Simulation summary

hydroxylated (101) face of α-cristobalite SiO2 with 4.9 OH nm⁻² present as single silanols, band of the Si-O stretch of OH bonded to Si (mixed with the wag of SiH2 bonded to N and O; the lower in wavenumber of 2 such; 2 modes per cell) at the reacting site after the step O-SiMe3* + SiH2(NEt2)2 → O-SiH2(NEt2)* + SiMe3(NEt2) (earlier: SiMe3(NMe2) binds at O-H and loses NMe2 as HNMe2), supercell cross-section 1.6 nm² by r2SCAN+rVV10 (remark: the product may have lower forms) -> average bond length for the stretching mode 1.632 angstrom, longitudinal Cartesian force constant between the bonded atoms 25.6 eV/Å², proportion of the band due to the named motion 42 %